Formula, Theory, Remark, "Migration barrier along the easiest direction, referenced to bulk [eV]", "Migration barrier in the easiest direction minus the bulk's, plus the segregation energy [eV]"
interstitial diffusion of Cu along the (11-22) twin boundary of WC-type TaN, r2SCAN, not checked against measurements; a path might leave an antisite behind, -3.81, -11.42